Relaxed structures from a DFT study of Ni on Ga's site at the Ga core of the Frank partial of vacancy type in GaAs (F-43m)

They can include metastable forms and reference structures, such as a clean host or a free molecule. Learned potentials proposed many of the starting structures, and made any amorphous part.

The defect in the dipole's cell (As308Ga307Ni, charge -1), relaxed in r2SCAN:
616
Lattice="21.3215 -21.2769 -1.8854 20.0624 21.2769 1.9412 0 0 16.0337" pbc="T T T"
Ga 26.443 -1.247 -0.051
As 23.973 -11.872 0.05
Ga 26.293 -11.026 0.025
As 26.297 -8.568 0.029
Ga 21.699 -7.753 0.049
Ga 28.543 -7.566 -0.004
As 33.058 -7.421 0.038
Ga 7.864 -6.652 0.045
As 21.7 -5.309 0.046
As 28.514 -5.153 0.001
Ga 24 -4.533 0.021
As 7.913 -4.18 0.033
Ga 30.554 -3.793 0.024
As 35.292 -3.732 0.046
Ga 10.275 -3.624 -0.03
Ga 3.356 -2.963 0.031
As 24.141 -2.103 0.025
As 3.504 -0.477 0.043
As 37.733 -0.359 0.05
As 19.114 -18.346 0.094
Ga 21.498 -17.582 0.095
As 21.587 -15.118 0.074
Ga 23.944 -14.334 0.06
Ga 16.953 -14.099 0.08
As 17.003 -11.636 0.072
Ga 19.347 -10.949 0.065
Ga 12.426 -10.416 0.08
As 19.376 -8.499 0.062
As 12.441 -7.959 0.091
Ga 14.808 -7.396 0.06
Ga 35.274 -6.253 0.052
As 14.84 -4.963 0.062
Ga 17.186 -4.331 0.067
Ga 37.648 -2.855 0.052
As 17.24 -1.912 0.093
Ga 19.557 -1.18 0.074
Ga 12.697 -0.596 0.096
As 30.587 0.515 0.105
Ga 14.951 2.123 0.215
Ga 29.867 -1.666 0.899
As 12.596 1.737 0.87
Ga 9.472 7.588 1.789
As 7.362 6.192 1.939
As 14.09 7.666 1.924
As 9.531 10.049 1.88
As 16.308 11.027 1.949
Ga 11.68 11.364 1.913
Ga 27.461 -14.278 2.035
As 27.475 -11.774 2.04
Ga 29.68 -10.591 2.017
As 29.746 -8.124 2.032
Ga 25.128 -7.795 2.038
As 25.081 -5.36 2.035
Ga 27.331 -4.484 2.013
As 31.908 -4.259 2.033
As 4.507 -3.845 2.033
Ga 6.894 -3.173 2.035
Ga 34.07 -2.926 2.044
Ga 23.023 -1.269 2.047
As 7.175 -0.657 2.024
As 34.096 -0.297 2.042
Ga 4.818 0.315 2.022
As 22.999 1.161 2.05
Ga 25.317 1.915 2.045
As 4.972 2.818 2.011
As 32.187 3.513 2.049
Ga 7.377 3.612 2.018
Ga 34.566 4.039 2.034
As 25.317 4.328 2.027
As 18.537 4.519 2.043
Ga 27.672 4.874 2.034
Ga 20.829 5.292 2.027
As 34.663 6.522 2.017
As 27.732 7.318 2.013
As 20.848 7.732 1.993
Ga 30.103 7.845 2.013
Ga 23.165 8.464 1.998
Ga 16.34 8.586 1.962
As 30.122 10.305 2.002
As 23.189 10.909 1.983
Ga 25.531 11.584 1.99
Ga 18.615 11.861 1.964
As 25.563 14.036 1.979
As 18.64 14.317 1.955
Ga 20.98 15.097 1.966
As 21.049 17.557 1.959
As 22.686 -18.409 2.105
Ga 17.944 -17.497 2.099
As 25.122 -15.144 2.068
As 18.065 -15.018 2.084
Ga 20.423 -14.284 2.08
As 20.473 -11.823 2.069
As 13.543 -11.349 2.074
Ga 22.807 -11.056 2.056
Ga 15.894 -10.724 2.076
As 22.822 -8.605 2.053
As 15.917 -8.273 2.076
As 8.956 -7.581 2.057
Ga 18.264 -7.626 2.068
Ga 11.304 -6.974 2.066
Ga 31.882 -6.768 2.062
As 18.289 -5.189 2.071
As 11.319 -4.489 2.071
Ga 20.604 -4.457 2.058
Ga 13.726 -4.118 2.067
As 27.468 -2.069 2.066
As 20.701 -2.022 2.06
As 13.698 -1.722 2.075
Ga 16.075 -1.076 2.08
Ga 38.966 0.449 2.054
Ga 31.917 1.051 2.1
As 16.253 1.317 2.09
Ga 18.524 2.088 2.062
Ga 13.993 5.271 2.127
As 11.568 4.755 2.539
Ni 29.372 -1.458 3.238
As 12.742 1.5 3.385
As 10.849 6.896 3.662
Ga 30.477 -3.496 3.881
Ga 12.895 8.297 3.905
As 12.886 10.731 3.924
As 15.15 14.253 3.943
As 17.509 17.595 3.949
Ga 26.285 -11.01 4.045
As 26.301 -8.545 4.045
As 12.442 -7.95 4.047
Ga 28.53 -7.484 4.032
As 28.517 -5.06 4.034
Ga 3.357 -2.966 4.029
Ga 19.556 -1.174 4.049
As 3.509 -0.481 4.002
As 30.654 0.216 4.037
Ga 1.172 0.393 3.998
Ga 35.384 0.505 4.035
Ga 15.039 2.114 4.027
As 8.555 2.614 4.046
As 35.631 3.039 4.038
Ga 3.753 3.654 3.997
As 28.766 3.981 4.031
As 21.918 4.438 4.036
Ga 24.23 5.167 4.041
Ga 17.433 5.344 4.045
As 31.205 6.925 4.029
Ga 33.571 7.465 4.025
As 24.276 7.601 4.001
As 17.44 7.778 3.986
Ga 26.619 8.245 3.99
Ga 19.739 8.578 3.997
As 26.644 10.684 3.989
As 19.751 11.027 3.975
Ga 29.015 11.233 4.004
Ga 15.132 11.777 3.952
Ga 22.079 11.786 3.984
As 22.122 14.244 3.973
Ga 24.476 14.956 3.984
Ga 17.469 15.127 3.956
Ga 19.876 18.394 3.958
As 19.983 20.871 3.951
As 19.116 -18.347 4.107
Ga 21.5 -17.584 4.11
As 21.587 -15.119 4.087
Ga 23.943 -14.334 4.076
Ga 16.938 -14.12 4.085
As 23.969 -11.867 4.063
As 16.995 -11.653 4.077
Ga 19.341 -10.958 4.074
Ga 12.431 -10.407 4.063
As 19.371 -8.508 4.071
Ga 21.694 -7.762 4.062
Ga 14.806 -7.378 4.085
As 33.075 -7.447 4.052
Ga 7.857 -6.648 4.061
Ga 35.278 -6.249 4.055
As 21.697 -5.318 4.064
As 14.831 -4.94 4.094
Ga 23.997 -4.546 4.061
Ga 17.181 -4.328 4.075
As 7.898 -4.173 4.064
As 35.285 -3.726 4.053
Ga 37.643 -2.855 4.065
As 24.091 -2.117 4.083
As 17.239 -1.908 4.062
Ga 26.376 -1.259 4.135
Ga 12.7 -0.787 4.133
As 37.733 -0.358 4.058
Ga 8.247 0.11 4.149
As 26.413 1.119 4.064
As 19.563 1.257 4.091
Ga 21.869 2.002 4.053
As 15.168 4.508 4.086
Ga 31.128 4.468 4.057
Ga 10.265 -3.649 4.177
Ga 11.028 3.097 4.251
As 10.348 -1.228 4.815
Ga 28.703 1.635 4.777
Ga 9.557 7.345 5.785
As 9.596 9.897 5.828
Ga 29.713 -10.638 5.948
As 31.79 -4.109 5.934
As 7.35 6.154 5.9
As 13.993 7.534 5.938
Ga 11.684 11.331 5.932
Ga 27.496 -14.301 6.046
As 27.49 -11.792 6.034
As 29.77 -8.154 5.996
Ga 31.842 -6.666 5.988
As 4.471 -3.86 6.043
Ga 34.044 -2.933 6.045
Ga 4.669 0.336 6.032
Ga 31.953 0.804 6.046
As 4.955 2.821 6.001
As 32.153 3.364 6.028
Ga 7.378 3.604 6.018
Ga 34.521 3.995 6.039
As 25.344 4.318 6.03
Ga 27.691 4.98 5.997
Ga 20.813 5.281 6.041
As 34.645 6.489 6.03
As 27.719 7.393 6.001
As 20.86 7.725 5.998
Ga 30.104 7.863 6.025
Ga 16.252 8.517 5.98
Ga 23.174 8.464 6.002
As 30.127 10.318 6.013
As 23.191 10.908 5.989
As 16.285 10.98 5.96
Ga 25.536 11.565 5.998
Ga 18.595 11.839 5.974
As 25.563 14.022 5.991
As 18.63 14.301 5.963
Ga 20.972 15.088 5.973
As 21.047 17.552 5.963
As 22.697 -18.409 6.118
Ga 17.937 -17.497 6.107
As 25.14 -15.146 6.076
As 18.06 -15.017 6.093
Ga 20.419 -14.281 6.088
As 20.475 -11.818 6.078
As 13.53 -11.334 6.08
Ga 22.809 -11.044 6.067
Ga 15.889 -10.742 6.081
As 22.834 -8.589 6.065
As 15.914 -8.296 6.078
Ga 25.143 -7.761 6.051
As 8.969 -7.588 6.064
Ga 18.257 -7.636 6.076
Ga 11.353 -7.103 6.078
As 25.138 -5.318 6.061
As 18.275 -5.201 6.078
As 11.404 -4.673 6.084
Ga 20.588 -4.467 6.068
Ga 27.386 -4.359 6.066
Ga 13.738 -4.016 6.1
Ga 6.836 -3.174 6.065
As 20.629 -2.033 6.072
As 27.706 -1.956 6.117
As 13.847 -1.57 6.139
Ga 22.939 -1.277 6.066
Ga 16.195 -1.034 6.082
As 6.925 -0.641 6.085
As 34.171 -0.34 6.059
Ga 38.974 0.448 6.064
As 22.949 1.153 6.054
As 16.053 1.37 6.133
Ga 25.24 1.889 6.052
Ga 18.389 2.103 6.079
As 18.509 4.531 6.069
Ga 13.898 5.084 6.073
As 12.108 3.44 6.384
As 10.38 -1.192 7.342
Ga 28.628 1.758 7.266
As 10.706 6.873 7.839
Ga 12.831 8.212 7.937
As 12.877 10.674 7.934
As 15.144 14.248 7.949
Ga 26.289 -11.034 8.045
As 26.291 -8.58 8.048
Ga 28.538 -7.602 8.024
As 33.038 -7.389 8.001
As 28.523 -5.203 8.033
As 7.913 -4.18 8.049
Ga 30.557 -3.845 8.033
Ga 10.275 -3.624 7.986
Ga 3.357 -2.964 8.049
Ga 29.492 -1.702 8.029
Ga 26.323 -1.288 8.034
Ga 8.335 0.206 7.964
Ga 1.169 0.394 8.038
As 26.4 1.107 8.041
As 8.588 2.823 8.045
As 35.622 3.035 8.047
Ga 3.773 3.654 8.007
As 28.737 4.065 8.003
As 21.925 4.44 8.04
Ga 31.124 4.434 8.018
Ga 24.233 5.173 8.016
As 31.208 6.903 8.022
Ga 33.564 7.474 8.027
As 24.273 7.604 8.013
As 17.449 7.777 7.981
Ga 26.62 8.23 8.022
Ga 19.745 8.575 7.992
As 26.642 10.672 8.008
As 19.751 11.024 7.981
Ga 29.009 11.231 8.014
Ga 15.115 11.764 7.955
Ga 22.077 11.78 7.99
As 22.113 14.236 7.981
Ga 24.462 14.945 7.988
Ga 17.466 15.124 7.963
As 17.512 17.595 7.956
Ga 19.884 18.397 7.966
As 20.007 20.875 7.959
As 19.111 -18.348 8.112
Ga 21.495 -17.583 8.113
As 21.585 -15.12 8.091
Ga 23.941 -14.337 8.077
Ga 16.941 -14.112 8.097
As 23.97 -11.875 8.066
As 16.996 -11.647 8.089
Ga 19.341 -10.956 8.083
Ga 12.424 -10.419 8.096
As 19.37 -8.507 8.08
As 12.438 -7.962 8.107
Ga 21.692 -7.76 8.07
Ga 14.805 -7.399 8.077
Ga 7.864 -6.652 8.062
Ga 35.266 -6.247 8.058
As 21.693 -5.318 8.071
As 14.835 -4.966 8.078
Ga 23.992 -4.543 8.063
Ga 17.179 -4.333 8.084
As 35.275 -3.729 8.05
Ga 37.637 -2.856 8.066
As 24.045 -2.115 8.075
As 17.218 -1.913 8.104
Ga 19.528 -1.177 8.083
Ga 12.699 -0.596 8.111
As 3.504 -0.477 8.061
As 37.729 -0.36 8.071
As 30.558 0.462 8.055
Ga 35.38 0.505 8.075
As 19.565 1.254 8.053
Ga 21.869 2.004 8.056
As 15.109 4.525 8.118
Ga 17.389 5.346 8.08
Ga 14.953 2.12 8.233
Ga 10.731 4.366 8.16
As 12.597 1.737 8.887
Ga 9.473 7.587 9.796
As 14.092 7.664 9.942
As 9.533 10.049 9.88
Ga 11.671 11.386 9.903
Ga 29.69 -10.614 10.026
As 29.768 -8.158 10.041
Ga 31.896 -6.763 10.046
Ga 27.417 -4.37 10.034
As 31.896 -4.263 10.032
As 4.508 -3.847 10.05
As 7.177 -0.657 10.041
Ga 4.819 0.315 10.039
As 4.973 2.818 10.028
As 32.157 3.448 10.049
Ga 7.378 3.612 10.033
Ga 34.538 4.014 10.048
As 25.302 4.34 10.041
Ga 27.654 4.885 10.031
Ga 20.831 5.292 10.043
As 7.363 6.191 9.952
As 34.649 6.503 10.034
As 27.729 7.325 10.02
As 20.849 7.733 10.01
Ga 30.105 7.835 10.027
Ga 23.165 8.465 10.014
Ga 16.341 8.585 9.979
As 30.121 10.298 10.018
As 23.19 10.91 9.999
As 16.308 11.027 9.966
Ga 25.532 11.58 10.002
Ga 18.616 11.86 9.981
As 25.564 14.033 9.994
As 18.639 14.316 9.972
Ga 20.98 15.096 9.984
As 21.049 17.557 9.977
As 22.685 -18.411 10.121
Ga 17.939 -17.498 10.115
As 25.122 -15.148 10.084
As 18.063 -15.019 10.1
Ga 20.423 -14.282 10.096
Ga 27.463 -14.285 10.05
As 20.478 -11.818 10.085
As 27.477 -11.785 10.054
As 13.541 -11.351 10.09
Ga 22.814 -11.045 10.073
Ga 15.892 -10.727 10.092
As 22.839 -8.589 10.07
As 15.913 -8.276 10.092
Ga 25.149 -7.76 10.054
As 8.956 -7.581 10.073
Ga 18.259 -7.63 10.084
Ga 11.304 -6.974 10.082
As 25.153 -5.313 10.054
As 18.279 -5.194 10.088
As 11.318 -4.489 10.087
Ga 20.592 -4.461 10.076
Ga 13.724 -4.118 10.085
Ga 6.895 -3.173 10.052
Ga 34.063 -2.938 10.059
As 20.64 -2.024 10.077
As 27.704 -1.944 10.052
As 13.694 -1.721 10.094
Ga 22.935 -1.255 10.062
Ga 16.07 -1.075 10.101
As 34.081 -0.316 10.065
Ga 38.963 0.448 10.074
Ga 31.875 0.961 10.071
As 22.99 1.172 10.062
As 16.253 1.317 10.11
Ga 25.313 1.931 10.05
Ga 18.523 2.089 10.08
As 18.539 4.52 10.061
Ga 13.994 5.27 10.146
As 11.568 4.758 10.554
As 12.742 1.502 11.404
As 10.847 6.901 11.675
Ga 12.888 8.31 11.913
As 12.874 10.749 11.924
Ga 28.518 -7.579 12.034
As 28.512 -5.19 12.036
Ga 30.553 -3.847 12.021
Ga 3.357 -2.968 12.045
As 24.038 -2.117 12.048
As 3.51 -0.482 12.018
Ga 1.173 0.391 12.014
Ga 15.039 2.115 12.047
Ga 3.752 3.651 12.013
As 31.208 6.91 12.041
Ga 33.57 7.463 12.041
As 24.275 7.606 12.02
As 17.44 7.778 12.004
Ga 26.618 8.249 12.003
Ga 19.74 8.578 12.016
As 26.644 10.687 12.003
As 19.751 11.027 11.992
Ga 29.016 11.233 12.018
Ga 15.126 11.78 11.964
Ga 22.079 11.785 12.001
As 22.122 14.243 11.99
As 15.141 14.255 11.952
Ga 24.477 14.954 12
Ga 17.463 15.126 11.97
As 17.503 17.595 11.962
Ga 19.872 18.393 11.974
As 19.98 20.871 11.969
As 19.114 -18.348 12.122
Ga 21.498 -17.586 12.125
As 21.584 -15.123 12.103
Ga 23.939 -14.342 12.091
Ga 16.942 -14.116 12.103
As 23.963 -11.878 12.079
As 16.997 -11.65 12.094
Ga 19.342 -10.957 12.09
Ga 26.277 -11.036 12.059
Ga 12.433 -10.403 12.079
As 26.284 -8.58 12.059
As 19.372 -8.508 12.086
As 12.443 -7.947 12.063
Ga 21.695 -7.761 12.074
Ga 14.806 -7.377 12.102
As 33.066 -7.443 12.061
Ga 7.857 -6.648 12.077
Ga 35.275 -6.259 12.072
As 21.698 -5.32 12.074
As 14.828 -4.939 12.111
Ga 23.998 -4.546 12.054
Ga 17.177 -4.328 12.093
As 7.898 -4.173 12.081
As 35.284 -3.736 12.066
Ga 37.641 -2.855 12.08
As 17.228 -1.908 12.088
Ga 29.504 -1.701 12.122
Ga 26.31 -1.289 12.063
Ga 19.541 -1.171 12.08
As 37.721 -0.359 12.075
As 30.553 0.47 12.091
Ga 35.368 0.505 12.061
As 26.396 1.106 12.061
As 19.561 1.26 12.111
Ga 21.867 2.007 12.069
As 8.555 2.614 12.062
As 35.621 3.038 12.056
As 28.736 4.075 12.063
As 21.917 4.442 12.056
Ga 31.123 4.446 12.069
As 15.169 4.509 12.106
Ga 24.229 5.174 12.062
Ga 17.435 5.344 12.064
Ga 10.265 -3.648 12.194
Ga 12.702 -0.785 12.154
Ga 8.249 0.11 12.166
Ga 11.027 3.1 12.267
As 10.349 -1.228 12.835
Ga 28.615 1.78 12.834
Ga 9.559 7.342 13.804
As 9.599 9.89 13.848
As 7.351 6.151 13.917
As 13.986 7.546 13.949
Ga 11.682 11.337 13.942
Ga 29.717 -10.65 13.975
As 29.775 -8.172 14.018
Ga 27.393 -4.374 14.022
As 27.689 -1.967 13.962
Ga 4.67 0.335 14.048
As 4.955 2.819 14.017
Ga 7.378 3.603 14.035
As 25.347 4.321 14.048
Ga 27.68 5.03 14.044
As 34.648 6.497 14.047
As 27.715 7.431 14.031
As 20.861 7.725 14.017
Ga 30.108 7.865 14.036
Ga 16.249 8.52 13.995
Ga 23.176 8.464 14.023
As 30.13 10.321 14.026
As 23.191 10.908 14.008
As 16.279 10.983 13.975
Ga 25.537 11.564 14.016
Ga 18.592 11.839 13.99
As 25.563 14.021 14.008
As 18.626 14.301 13.978
Ga 20.97 15.088 13.989
As 21.046 17.551 13.978
As 22.697 -18.409 14.133
Ga 17.94 -17.495 14.122
As 25.14 -15.148 14.092
As 18.063 -15.014 14.11
Ga 20.421 -14.28 14.104
Ga 27.497 -14.304 14.064
As 20.476 -11.817 14.095
As 27.492 -11.798 14.051
As 13.534 -11.324 14.097
Ga 22.81 -11.045 14.084
Ga 15.894 -10.736 14.097
As 22.835 -8.589 14.078
As 15.918 -8.291 14.094
Ga 25.144 -7.763 14.063
As 8.97 -7.587 14.08
Ga 18.261 -7.631 14.091
Ga 11.354 -7.101 14.096
Ga 31.881 -6.737 14.058
As 25.14 -5.319 14.057
As 18.279 -5.197 14.092
As 11.405 -4.672 14.102
Ga 20.592 -4.464 14.078
As 31.867 -4.223 14.052
Ga 13.739 -4.015 14.119
As 4.47 -3.86 14.059
Ga 6.836 -3.174 14.082
Ga 34.071 -2.949 14.072
As 20.647 -2.03 14.089
Ga 22.963 -1.274 14.076
Ga 16.196 -1.034 14.11
As 6.926 -0.641 14.102
As 34.149 -0.344 14.078
Ga 38.973 0.447 14.078
Ga 31.939 0.829 14.101
As 22.951 1.156 14.071
Ga 25.24 1.889 14.053
Ga 18.391 2.104 14.1
As 32.157 3.383 14.065
Ga 34.525 4.006 14.06
As 18.51 4.531 14.089
Ga 13.894 5.094 14.087
Ga 20.815 5.281 14.063
As 13.848 -1.569 14.161
As 16.054 1.37 14.153
As 12.107 3.447 14.4
Ga 28.637 1.782 15.314
As 10.378 -1.192 15.362
As 10.703 6.877 15.862
Ga 8.334 0.206 15.982
Ga 3.772 3.652 16.023
As 28.748 4.093 16.03
Ga 31.135 4.464 16.05
Ga 24.239 5.166 16.04
As 31.212 6.925 16.04
Ga 33.571 7.485 16.044
As 24.275 7.6 16.034
As 17.446 7.779 15.997
Ga 12.828 8.219 15.954
Ga 19.744 8.576 16.009
As 12.869 10.682 15.953
As 26.641 10.68 16.033
As 19.749 11.024 15.997
Ga 29.01 11.232 16.03
Ga 15.111 11.762 15.973
Ga 22.076 11.781 16.008
As 15.141 14.246 15.968
As 22.112 14.237 15.997
Ga 24.462 14.945 16.005
Ga 17.464 15.123 15.98
As 17.513 17.595 15.97
Ga 19.884 18.396 15.981
As 20.007 20.874 15.974
Ga 1.17 0.394 16.053
Ga 35.384 0.505 16.09
As 26.412 1.133 16.054
As 19.571 1.252 16.073
Ga 21.876 2 16.077
As 8.588 2.824 16.063
As 35.627 3.039 16.063
As 21.929 4.436 16.061
As 15.106 4.529 16.132
Ga 17.387 5.348 16.096
Ga 26.618 8.241 16.057
Ga 10.73 4.368 16.179
